Calculated properties

r2SCAN ΔSCF gives a metal with a share of the trapped electrons at interstitial H (charge -1; with two electrons trapped on metals) in amorphous multicomponent oxide with In, Ga and Zn cations in a mole ratio of 2:1:1 (remark: not checked against measurements; a learned potential made the glass; most sites may ionize in a larger cell; some sites aren't minima in HSE06; most sites include a lasting rearrangement of the glass; most sites are probably less stable than at charge +1) a 1σ width of the In 3d core-level shift (CLS) distribution for the 45 sites where that species is In of 0.29 eV.

HSE06 ΔSCF on r2SCAN geometries gives a metal with a share of the trapped electrons at an O vacancy holding one H (charge -1; with two electrons trapped on metals) in low-density a-InGaZnO₄ model with ρ = 4.75 g·cm⁻³ (remark: not checked against measurements; a learned potential made the glass; most sites may ionize in a larger cell; some sites aren't minima in HSE06; some sites include a lasting rearrangement of the glass; most sites are probably less stable than at charge +1) a 1σ width of the In 3d core-level shift (CLS) distribution for the 30 sites where that species is In of 0.46 eV.

HSE06 ΔSCF on r2SCAN geometries gives a metal with a share of the trapped electrons at an O vacancy holding one H (charge -1; with two electrons trapped on metals) in amorphous In-Ga oxide (In:Ga = 1:2) (remark: not checked against measurements; a learned potential made the glass; some sites may ionize in a larger cell; some sites aren't minima in HSE06; some sites include a lasting rearrangement of the glass; most sites are probably less stable than at charge +1) a 1σ width of the In 3d core-level shift (CLS) distribution for the 28 sites where that species is In of 0.29 eV.

LAK ΔSCF on r2SCAN geometries gives a metal with a share of the trapped electrons at interstitial H (charge -1; with two electrons trapped on metals) in amorphous In-Zn oxide (In:Zn = 5:1) (remark: not checked against measurements; a learned potential made the glass; most sites may ionize in a larger cell; some sites aren't minima in HSE06; most sites include a lasting rearrangement of the glass; most sites are probably less stable than at charge +1) a 1σ width of the In 3d core-level shift (CLS) distribution for the 44 sites where that species is In of 0.22 eV.